First-principles data

[transition-state theory on r²SCAN+rVV10 (no better than guessing on published processes)] bare ruthenium (0001) vs. bare amorphous HfO₂, initial uptake of bis(cyclopentadienyl)ruthenium with no inhibitor, precursor at 10 Pa (remark: this method missed its lab check on sticking probabilities; first steps on ideal surfaces, not a film's selectivity; one patch of a glass that a learned potential made; the limits are for a further step that takes 1 s or no time; this approach missed its lab check on selectivity; uptake on Ru(0001) may be too high; uptake on bare HfO2 is rough): lower-bound estimate of lg[R(Ru(0001))/R(bare HfO₂)], T = 150 °C = 0.0, lower-bound estimate of lg[R(Ru(0001))/R(bare HfO₂)], T = 350 °C = 8.8, upper-bound log10 uptake-rate ratio, Ru(0001) to bare HfO₂, at 150 °C = 11.2, upper-bound log10 uptake-rate ratio, Ru(0001) to bare HfO₂, at 350 °C = 11.0